Calculated properties

## Cs$_{2}$BaCu$_{2}$Cl$_{6}$ in C2/m, #12
r²SCAN+rVV10 results
Cl 3p electron count per atom (filled states): 5.7
VBM-referenced center of mass of the occupied Cl 3p partial DOS: -3.57 eV

## C$_{17}$H$_{15}$BrN$_{2}$O$_{3}$ in P-1, #2
r²SCAN+rVV10 results
C 2p electron count per atom (filled states): 2.7
VBM-referenced center of mass of the occupied C 2p partial DOS: -4.80 eV
H 1s electron count per atom (filled states): 0.7
VBM-referenced center of mass of the occupied H 1s partial DOS: -5.45 eV
O 2p electron count per atom (filled states): 4.4
VBM-referenced center of mass of the occupied O 2p partial DOS: -3.67 eV

## ScRh4CuIn2 in P4/mmm
r²SCAN results
Sc 3d electron count per atom (filled states): 1.7
mean energy of the filled scandium 3d states measured from the Fermi level: -2.46 eV
Rh 4d electron count per atom (filled states): 8.5
mean energy of the filled rhodium 4d states measured from the Fermi level: -2.13 eV
Cu 3d electron count per atom (filled states): 9.7
mean energy of the filled copper 3d states measured from the Fermi level: -2.16 eV

## RbKCu$_{2}$F$_{8}$ in I-4, #82
r²SCAN results
Rb 4p electron count per atom (filled states): 6.0
VBM-referenced center of mass of the occupied Rb 4p partial DOS: -7.07 eV
K 3p electron count per atom (filled states): 6.0
VBM-referenced center of mass of the occupied K 3p partial DOS: -9.79 eV
Cu 3d electron count per atom (filled states): 8.8
VBM-referenced center of mass of the occupied Cu 3d partial DOS: -2.06 eV